O2 on 1/2 ML O/Os(0001) under -4.5% lattice strain by PET-MAD (a learned potential) → O2 dissociation barrier 0.00 eV, O2 dissociative adsorption energy -4.77 eV
O2 on 1/2 ML O/Re(0001) under -4.5% lattice strain by PET-MAD (a learned potential) → O2 dissociation barrier 0.00 eV, O2 dissociative adsorption energy -7.59 eV
O2 on O-precovered Ir(111) (θO = 3/8 ML, O away from the pair) by HSE06 (VASP) → O2 dissociation barrier 0.00 eV, O2 dissociative adsorption energy -1.86 eV, work function before O2 arrives 6.25 eV
O2 on 1 ML Rh/Ir(111) (clean surface) by the mean of r²SCAN and BEEF-vdW → O2 dissociation barrier 0.00 eV, O2 dissociative adsorption energy -3.82 eV, work function before O2 arrives 5.17 eV
O2 on O(1/4 ML)/Pt(1 ML)/Ir(111) by r²SCAN (our DFT code) → O2 dissociation barrier 0.63 eV, O2 dissociative adsorption energy -0.213 eV, work function before O2 arrives 6.06 eV
O2 on Rh(111) at an oxygen coverage of 1/2 ML by BEEF-vdW (Quantum ESPRESSO) → O2 dissociation barrier 0.32 eV, O2 dissociative adsorption energy -1.31 eV, work function before O2 arrives 6.55 eV
O2 on an Os monolayer on Rh(111) under -2.5% strain with 3/4 ML of preadsorbed O by PET-MAD (a learned potential) → O2 dissociation barrier 0.00 eV, O2 dissociative adsorption energy -4.34 eV
O2 on Nb(110) at an oxygen coverage of 3/4 ML by PET-MAD (a learned potential) → O2 dissociation barrier 0.00 eV, O2 dissociative adsorption energy -10.1 eV
O2 on a monolayer of Cu on Ru(0001), with oxygen at 3/8 ML, beside the pair by PET-MAD (a learned potential) → O2 dissociation barrier 0.00 eV, O2 dissociative adsorption energy -2.12 eV
O2/Ru(0001) (clean surface, strain ε = +2%) by PET-MAD (a learned potential) → O2 dissociation barrier 0.00 eV, O2 dissociative adsorption energy -7.47 eV
O2 on Ta(110), with oxygen at 1/4 ML by HSE06 (our DFT code) → O2 dissociation barrier 0.059 eV, O2 dissociative adsorption energy -9.50 eV, work function before O2 arrives 4.47 eV
O2 on Pd(111) at an oxygen coverage of 1/4 ML by r²SCAN (our DFT code) → O2 dissociation barrier 0.56 eV, O2 dissociative adsorption energy -1.34 eV, work function before O2 arrives 5.79 eV
O2 on 1/2 ML O/Pt(111) under +2% lattice strain by r²SCAN (VASP) → O2 dissociation barrier 1.3 eV, O2 dissociative adsorption energy -0.518 eV, work function before O2 arrives 6.08 eV
O2 on O(1/4 ML)/Rh(1 ML)/Ti(0001) by PET-MAD (a learned potential) → O2 dissociation barrier 0.00 eV, O2 dissociative adsorption energy -4.98 eV
O2 on O(1/4 ML)/Cu(1 ML)/Ir(111) by PET-MAD (a learned potential) → O2 dissociation barrier 0.00 eV, O2 dissociative adsorption energy -3.71 eV
O2 on 3/4 ML O/W(110) under -4.8% lattice strain by r²SCAN (VASP, spin orbit: False) → O2 dissociation barrier 0.00 eV, O2 dissociative adsorption energy -7.15 eV, work function before O2 arrives 6.21 eV
O2/Co(0001) (clean surface, strain ε = +2%) by BEEF-vdW (Quantum ESPRESSO) → O2 dissociation barrier 0.00 eV, O2 dissociative adsorption energy -4.86 eV, work function before O2 arrives 5.01 eV
O2 on a Zn monolayer on Os(0001) under -4.5% strain with 1/4 ML of preadsorbed O by PET-MAD (a learned potential) → O2 dissociation barrier 0.00 eV, O2 dissociative adsorption energy -6.52 eV
O2 on an Os monolayer on Cu(111) under +4% strain with 3/4 ML of preadsorbed O by PET-MAD (a learned potential) → O2 dissociation barrier 0.00 eV, O2 dissociative adsorption energy -4.72 eV
O2/Be(0001) system without coadsorbates by HSE06 (VASP) → O2 dissociation barrier 0.32 eV, O2 dissociative adsorption energy -8.30 eV, work function before O2 arrives 5.54 eV
O2 on O-precovered Ti(0001) (θO = 3/8 ML, O away from the pair) by r²SCAN (our DFT code, free layers: 2, k points: 12, layers: 4, vacuum ang: 20) → O2 dissociation barrier 0.00 eV, O2 dissociative adsorption energy -11.8 eV, work function before O2 arrives 4.33 eV
O2 on Sc(0001) at an oxygen coverage of 1/2 ML by r²SCAN (our DFT code, free layers: 2, k points: 12, layers: 4) → O2 dissociation barrier 0.00 eV, O2 dissociative adsorption energy -13.5 eV, work function before O2 arrives 3.18 eV
O2 on 1 ML Zn/Co(0001) (clean surface) by PET-MAD (a learned potential, free layers: 2, layers: 4) → O2 dissociation barrier 0.00 eV, O2 dissociative adsorption energy -4.94 eV
O2/Cu(111) (clean surface, strain ε = -4.5%) by the mean of r²SCAN and BEEF-vdW → O2 dissociation barrier 0.00 eV, O2 dissociative adsorption energy -2.72 eV, work function before O2 arrives 5.09 eV